{"compound": "Hf4SeS", "space_group": "P-6m2", "system": "neutral Se-on-S antisite, 24-atom cell", "method": "HSEsol", "N(E) within ~0.4 eV of E_F [states/eV per atom]": 0.361}
{"compound": "ScCu2Zn10", "space_group": "P-1", "system": "neutral B interstitial, 26-atom cell", "method": "hybrid DFT (HSE06)", "N(E) within ~0.4 eV of E_F [states/eV per atom]": 0.201}
{"compound": "MnFe2PdNi2 (110)", "space_group": "P4mm, no. 99", "system": "3.7 Å slab", "method": "hybrid DFT (HSE06)", "net magnetic moment μ [μB/atom]": 2.16}
{"compound": "Pt3TeS4Se", "system": "neutral Se-on-S antisite (site 2 of 2) in a sheet, 36-atom cell", "method": "DFT (r2SCAN)", "remark": "doubtful", "ionisation energy [eV]": 5.62}
{"compound": "KTcO3", "space_group": "P21/m", "method": "hybrid DFT (HSE06)", "computed width of the largest electronic gap close to E_F [eV]": 2.565, "computed HOMO-LUMO gap [eV]": 2.565}
{"compound": "CuAl4 (10-11)", "space_group": "R-3m, no. 166", "system": "7.3 Å slab", "method": "DFT-PBEsol", "computed VBM–CBM gap [eV]": 0.00}
{"compound": "BaTeO4 (barium tellurate)", "space_group": "P21/c, no. 14", "method": "LAK", "computed VBM–CBM gap [eV]": 3.28}
{"compound": "Ba2CuN2 (100)", "space_group": "I4/mmm, no. 139", "system": "6.0 Å slab", "method": "hybrid DFT (HSE06)", "electron work function [eV]": 2.64}
{"compound": "CsNa5Bi2", "space_group": "P3m1", "system": "(11-20) surface, 13.6 Å film", "method": "hybrid DFT (HSE06)", "ionisation energy [eV]": 3.25}
{"compound": "In6PSb5", "space_group": "C2, no. 5", "method": "DFT-PBEsol", "G_VRH [GPa]": 21.71, "modulus of elasticity (Hill average) [GPa]": 56.22, "Poisson's ratio (Voigt–Reuss–Hill average)": 0.295, "Vickers hardness predicted by an empirical model [GPa]": 3.278, "isotropic aggregate V_P [km s⁻¹]": 3.656, "S-wave velocity of the polycrystalline material [km s⁻¹]": 1.972}
{"compound": "GaN (gallium mononitride)", "system": "chlorine-on-nitrogen substitution (ClN), x_Cl = 12.5%", "method": "WC", "computed width of the largest electronic gap close to E_F [eV]": 0.763, "computed HOMO-LUMO gap [eV]": 0.000, "observed": "undoped GaN (P63mc): band gap = 3.4 eV (bulk)"}
{"compound": "KP (potassium monophosphide)", "space_group": "P212121, no. 19", "system": "(100) slab, 12.0 Å slab", "method": "hybrid DFT (HSE06)", "ionisation energy [eV]": 2.54}
{"compound": "W4Ge3Si5", "space_group": "Amm2, no. 38", "method": "DFT-PBEsol", "N(E) within ~0.4 eV of E_F [states/eV per atom]": 0.184}
{"compound": "SrPdGe3", "space_group": "I4mm, no. 107", "system": "cadmium-on-palladium substitution (CdPd), 1/5 substitution", "method": "DFT-PBEsol", "substitution energy [eV]": 1.69}
{"compound": "HfNbO4", "space_group": "P-421m", "system": "P substituting for O (next to 2 Hf and 1 Nb), 1 in 16", "method": "DFT-PBEsol", "substitution energy [eV]": 6.24}
{"compound": "Mg3MnO4 (100)", "space_group": "I4/mmm, no. 139", "system": "4.3 Å slab", "method": "BEEF-vdW", "remark": "not the ground state", "largest atomic spin magnetic moment [μB]": 4.428}